First-principles data

Q: What does ωB97X-D3(BJ) give for the reactant complex of the gas-phase ligand exchange SiF3CH3 + Al(CH3)3 → SiF2(CH3)2 + Al(CH3)2F (singlet)?
A: The length of the Si–F bond that is cleaved in the reaction is 1.62 Å, the Mayer bond index of the Si-F bond that the reaction cleaves is 0.98, the length of the Al–C bond that is cleaved in the reaction is 1.97 Å, the Mayer bond index of the Al-C bond that the reaction cleaves is 1.02, the separation of the silicon and carbon atoms between which the reaction forms a bond is 3.61 Å and the Mayer bond index of the Si-C bond that the reaction creates is 0.02.